Simulation summary

pristine Rh(111), Co atom (in C6H5CoO; bonded to 6 C, and to 2 Rh of the surface) of the adsorbed product of the step CoCp(CO)2 → Co(C5H5)(CO)* + CO*, areal coverage of 1.01 per square nanometer by r2SCAN+rVV10 (remark: the product may have lower forms) => smallest bond length d(Co–C) 1.82 Å, Co-C bond length (max) 2.08 Å, shortest Co(adsorbate)–Rh(surface) bond length 2.40 Å, longest Co–Rh bond length to the surface 2.59 Å, vertical distance above the highest heavy atom of the adsorbate-free surface 2.0 Å
bare Cu(111) surface, full inhibitor layer of hexanethiol (bound by HexSH → C6H13S* + ½ H2), grafting density 6.1 molecules/nm², 1.48 nm² simulation cell by rev-vdW-DF2//r2SCAN+rVV10 (remark: r2SCAN+rVV10 missed its lab check on layers' densities and losses) => total reaction energy of the layer divided by its number of molecules -1.44 eV, reaction energy for returning the most weakly bound molecule to the layer -1.81 eV
α-Al2O3 in R-3c, Re on Al's site by HSE06 hybrid DFT (remark: spin-orbit coupling matters here, and is left out; less sure for a partly filled d or f shell; the host's gap may be too narrow) => triple donor level (3+/2+) above Ev 1.17 eV, triple donor level (3+/2+) below Ec 6.94 eV, double donor level (2+/+) above Ev 1.95 eV, double donor level (2+/+) below Ec 6.16 eV, donor level (+/0) above Ev 4.71 eV, donor level (+/0) below Ec 3.40 eV
ordered Mg₀.₅Hg₀.₅ in Pm-3m, relaxed using the r2SCAN functional by HSE06 + Boltzmann transport with a constant relaxation time (remark: the same calculation in r2SCAN missed its lab check on Hall coefficients for a constant mean free path; the mean Hall coefficient's sign depends on the scattering that is assumed) => ordinary low-field Hall coefficient RH at 295 K (negative for electrons) 0.027 ×10⁻¹⁰ m³/C
Sn_Ni defect 3.3 Å beneath the Ni/Si-terminated (010) surface of NiSi, b < a < c setting by rev-vdW-DF2 (remark: this method missed its lab check on pure metals; metastable, as a structure with a displaced host atom lies over 1 eV lower) => substitution energy (Sn taken from solid α-Sn, Ni returned to ferromagnetic solid Ni) 3.81 eV, ΔE_seg (this site minus the equivalent site at 5.0 Å depth) -0.16 eV
sodium interstitial in amorphous Y₂Si₂O₇, charge state q = +1, arithmetic mean over cells by r2SCAN meta-GGA (remark: a learned potential made the glass) => QTAIM charge of Na at the transition state of migration 0.87 e, net spin moment at the migration saddle point 0 μB, shortest interatomic distance to Na at the migration transition state 2.07 Å, strain energy of the glass at the transition state of migration 1.94 eV
the gas-phase dissociative electron attachment e⁻ + GeF2(OH) → GeF(OH) + F⁻ by CCSD(T)//ωB97X-D3(BJ) (remark: not checked against measurements) => thermochemical threshold Eth(0 K) -0.39 eV
wurtzite Al₀.₆₇Sc₀.₃₃N co-doped with Ca (4.17% of cation sites) and Si (4.17% of cation sites), cell relaxed to zero stress, single Al₂₈Sc₁₆Si₂Ca₂N₄₈ SQS, all units switched together via the layered hexagonal phase by r2SCAN+rVV10 => mean displacement of the anion sublattice relative to the cation sublattice 1.070 Å, average dynamical charge per anion along the switching path -3.03 e
oxygen vacancy (V_O) close to the interface between amorphous HfO₂ and amorphous InGaZn₄O₇, d = 3.1 Å from interface 2 into a-HfO₂, first shell 3 Hf / 1 Zn, EF = EV (a-InGaZn₄O₇), μ ref. O₂ molecule by HISS (remark: one site in one model; a nearby site is lower; a lower state of another sort isn't counted; not converged with the cell's size; a lower structure may be missing; not checked against measurements) => defect formation energy in charge state +2 -2.71 eV
CH₃C(CH₃)NH(ads) → CH₃C(CH₃)N(ads) + H(ads) on the Mo(321) surface by harmonic transition-state theory on r2SCAN+rVV10//rev-vdW-DF2 (remark: the same calculation in rev-vdW-DF2 missed its lab check on barriers) => log10 k_fwd (s⁻¹) at 200 °C 5.5, log10 k_fwd (s⁻¹) at 300 °C 6.8, log10 k_fwd (s⁻¹) at 400 °C 7.8, log₁₀(k_−1/s⁻¹), reverse step, per site with θ = 1 for each reacting adsorbate, T = 300 °C -1.3, log10 of the reactive uptake coefficient per gas-surface collision at T = 300 °C 0.0
the gas-phase abstraction TiCl4 + H → TiCl3 + HCl by r2SCAN-D4//ωB97X-D3(BJ) (remark: the same calculation in ωB97M-V missed its lab check on transition metals' reaction enthalpies) => H(products) − H(reactants) at 298 K -26.3 kJ/mol
an extra Zn atom in amorphous SiO2 with one OH group to six Si, charge 0, mean over cells by r2SCAN+rVV10 on r2SCAN geometries (remark: not checked against measurements; the glass is a bond-switching model; a lower path may be missing) => Em for migration 10 Å away from the lowest-energy site 2.33 eV
gaseous PBr2⁺, singlet, cation of: phosphorus dibromide by ωB97X-D3(BJ) => P Hirshfeld charge 0.48 e, Hirshfeld atomic charge of each Br 0.26 e
wurtzite AlN in P63mc, H on N's site, charge -1, 1 unpaired electron, H relaxed off the site, like an interstitial beside a vacancy, no free-carrier scattering, averaged over directions by HSE06 (partly with r2SCAN force constants) + T-matrix and Boltzmann transport (remark: the same calculation in r2SCAN missed its lab check on dopants that give free carriers; the defect's scattering is probably a little low; leaves out scattering by the defect's spin or reorientation; the change in the bonds probably reaches beyond the atoms calculated; from a small supercell, whose images affect the defect strongly; rough, as a distortion around the defect is nearly unstable) => κph (T = 300 K, n_def = 1 × 10¹⁷ cm⁻³) 338 W m⁻¹ K⁻¹, κL at 300 K with 1 × 10¹⁸ defects/cm³ 321 W m⁻¹ K⁻¹, lattice thermal conductivity (LTC) with 1 × 10^19 defects/cm^3 at T = 300 K 243 W m⁻¹ K⁻¹, phonon thermal conductivity at 300 K and a defect density of 1 × 10²⁰ cm⁻³ 104 W m⁻¹ K⁻¹
Me-amd adsorbed on Ni(111), Me-amd: N,N'-dimethylacetamidinate by rev-vdW-DF2 => net charge of the adsorbed species by Bader analysis -0.38 e, adsorption-induced work function change at a coverage of one adsorbate per 0.85 nm² -1.66 eV, highest harmonic vibrational frequency of the adsorbate 3076 cm^-1
NH₃ on NH₂/H-terminated Si(100)-(2×1), one of each per dimer, with the NH₂ groups all on one side of the dimer row, associative (non-dissociative) adsorption at 0.85 nm⁻² by CCSD(T)-corrected RPA+rSE//r2SCAN+rVV10 (remark: not checked against measurements) => electronic adsorption energy ΔE_ads, exothermic negative -0.38 eV